According to DFT (r2SCAN), RhGaS (Pmn2$_1$, orthorhombic) (remark: doubtful) has a direction-averaged hole mass m$_h$ (harmonic mean) of 0.443 m0.